Measurements on SiO2 (amorphous) find an ionisation energy of 9.4 eV. With GGA-PBE, we obtain for the (0001) surface plane of quartz (silicon(IV) oxide) (P3221) (7.3 Å thick) an ionisation energy of 8.2 eV. Calculations on a neutral nitrogen monovacancy (VN) in sodium nitrite (Imm2) (32-atom simulation cell, with respect to the elemental phases) with SevenNet-l3i5+D3(BJ) (machine-learned potential) yield a ΔE_f of 1.8 eV. Calculations on a neutral molybdenum monovacancy (VMo) in Ta-W-Mo compound TaW6Mo (R-3m) (calculated in a cell of 32 atoms) with r²SCAN yield a density of states N(E) averaged over approximately E_F ± 0.4 eV of 0.470 states/eV per atom. Calculations on the Fe-Co-Ni-Pt compound Fe7Co5NiPt (Amm2) with optB88-vdW yield a net magnetic moment μ of 2.1 μB per atom.